DFT results

## RbSnF3 (space group R3c)
r2SCAN meta-GGA results
remark: without LO-TO splitting
ω_max(Γ): 474 1/cm